Calculations on SnF2 (space group P41212) (+0.8% uniaxial strain along [100]) with HSE (remark: doubtful: it includes the strain energy of another functional's geometry) yield a strain energy of 0.207 meV atom⁻¹.
With GGA-PBE, we obtain for alpha-GeTe (space group R3m, no. 160) (-1.5% isotropic strain within the (11-20) plane) a strain energy of 3.235 meV atom⁻¹ and an average in-plane normal stress (+ tensile, − compressive) of -1.247 GPa.
With GGA-PBE, we obtain for KSrCO3F (space group P-6m2) (+1% biaxial strain in the (0001) plane) a strain energy of 0.772 meV atom⁻¹ and an average in-plane normal stress (+ tensile, − compressive) of 1.012 GPa.
With LDA, we obtain for Rb2Cr2O7 (space group C2/c, no. 15) (+3% strain along the [010] axis, no transverse cell relaxation) a strain energy of 1.379 meV atom⁻¹ and a uniaxial stress σ (positive in tension) of 1.220 GPa.
Calculations on In2AlP2As (space group Cm, no. 8) ([010] axis strained uniaxially by -2%) with LDA yield a strain energy of 3.008 meV atom⁻¹ and a uniaxial stress σ (positive in tension) of -2.015 GPa.
Calculations on ordered Cd0.5Zn0.5S (space group Cm, no. 8) ([100], [010] shear strain component = +1.8%) with Stillinger-Weber (force field) yield a strain energy of 0.736 meV atom⁻¹ and a tangential stress of 0.592 GPa.
With PET-OMAD-S+D3(BJ) (machine-learned potential), we obtain for theta-Al2O3 ([010] axis strained uniaxially by +1.5%) a strain energy of 2.249 meV atom⁻¹ and a uniaxial stress σ (positive in tension) of 5.104 GPa.
Calculations on Al3PAsSb (space group Cm, no. 8) (+1.5% isotropic strain within the (001) plane) with GGA-PBE yield a strain energy of 4.068 meV atom⁻¹ and an average in-plane normal stress (+ tensile, − compressive) of 1.735 GPa.
Calculations on Nb2W2Mo (space group C2/m, no. 12) (-3% isotropic strain within the (001) plane) with PET-OMAD-S (machine-learned potential) yield a strain energy of 27.01 meV atom⁻¹ and an average in-plane normal stress (+ tensile, − compressive) of -8.915 GPa.
With GGA-PBE, we obtain for CaTa2O6 (space group P4_2/mnm, no. 136) (+0.8% isotropic strain within the (100) plane) a strain energy of 1.276 meV atom⁻¹ and an average in-plane normal stress (+ tensile, − compressive) of 2.172 GPa.
With GGA-PBEsol, we obtain for a nanosheet of Hf2S2SeTe (+2.4% in-plane biaxial strain) a strain energy of 10.38 meV atom⁻¹ and a mean normal membrane stress (tension positive) of 1.766 N/m.
Calculations on Si (space group Ia-3, no. 206) (+2% isotropic strain within the (001) plane) with GGA-PBE yield a strain energy of 8.564 meV atom⁻¹ and an average in-plane normal stress (+ tensile, − compressive) of 3.675 GPa.